Calculated properties

| Formula | Space group | Method | Result |
|---|---|---|---|
| Fr2OsO2F4 | #12 | r2SCAN | hole effective mass along b 18 m_e; hole effective mass along the a axis 50 m_e |
| NiMnF6 | #148 | r2SCAN+U | hole effective mass in the ab plane 12 m_e; mh* along c 8.6 m_e |